Calculated properties

Compound; Case; Functional; Remark; Result
hydroxylated m-ZrO2(-111) slab carrying 4.5 bridging OH groups per square nanometre; "reaction O-Zr(NEt2)3* + H2O → O-Zr(NEt2)2(OH)* + HNEt2 (co-reactant's ligand exchange; following O-H* + Zr(NEt2)4 → O-Zr(NEt2)3* + HNEt2; the grafted Zr is bonded to two O of the surface), computational cell spanning 1.33 nm^2"; r2SCAN+rVV10; "this method missed its lab check on barriers; the barrier may be largely the molecule's release from another site"; "activation barrier (from the adsorbed state) 1.30 eV; transition-state energy (relative to the separated reactants) 0.01 eV"
bare α-quartz SiO2(0001), closed by siloxane bridges; "etch step (*O)3SiF + HCl(g) → (*O)2SiClF + *OH (HCl breaking the Si-O back bond; once the site has reacted with 1 HF), 1.44 nm² cell"; r2SCAN+rVV10; this method missed its lab check on barriers; "activation barrier (from the adsorbed state) 1.37 eV; transition-state energy (relative to the separated reactants) 1.13 eV; reverse barrier 0.35 eV; overall barrier (largest rise from any state to a later one) 1.37 eV"
(111) face of germanium capped with fluorine atoms; reaction H(g) + F* → HF(g) (abstraction by a radical) at a surface Ge atom, 1.25 nm² simulation cell; HSE06-D3(BJ)//r2SCAN+rVV10 with a CCSD(T) cluster correction; r2SCAN+rVV10 missed its lab check on barriers; "activation barrier (from the adsorbed state) 0.59 eV; transition-state energy (relative to the separated reactants) 0.58 eV; reverse barrier (from the adsorbed products) 2.36 eV; overall barrier (largest rise from any state to a later one, desorption included) 0.59 eV"
β-Si3N4(10-10) with 4.5 NH2 and 4.5 NH per nm²; "etch step (*N)SiF3 + HF(g) + NH3(g) → *NH + NH3(g) + SiF4(g) (HF breaking the last Si-N back bond, with NH3 as the proton's relay; once the site has reacted with 2 HF; the site also has a dative bond to *NH2), 1.32 nm² cell"; r2SCAN+rVV10; this method missed its lab check on barriers; "activation barrier (from the adsorbed state) 0.97 eV; transition-state energy (relative to the separated reactants) -0.58 eV; reverse barrier (from an intermediate) 1.48 eV; overall barrier (largest rise from any state to a later one, desorption included) 1.66 eV"
hydroxylated anatase TiO2(001) with 4.7×10¹⁴ cm⁻² terminal OH groups; reaction O-H* + SiH2(NEt2)2 → O-SiH2(NEt2)* + HNEt2 (first ligand exchange), 1.28 nm² simulation cell; r2SCAN+rVV10; "this method missed its lab check on barriers; a barrierless path may exist; a higher saddle may lie on the way; the saddle covers only a later part of the step"; "activation barrier (from the start of the path) 0.10 eV; transition-state energy (relative to the separated reactants) -1.02 eV; overall barrier (largest rise from any state to a later one, desorption included) 0.46 eV"
2×1-reconstructed Si(100) surface with each dimer atom capped by a single hydrogen atom; reaction Si-H* + Ti(OMe)4 → Si-Ti(OMe)3* + MeOH (ligand exchange on a hydrogen-ended surface), computational cell spanning 1.18 nm^2; rev-vdW-DF2//r2SCAN+rVV10; not checked against measurements; "activation barrier (from the adsorbed state) 1.15 eV; transition-state energy (relative to the separated reactants) 0.63 eV; reverse barrier (from the adsorbed products) 0.62 eV; overall barrier (largest rise from any state to a later one, desorption included) 1.15 eV"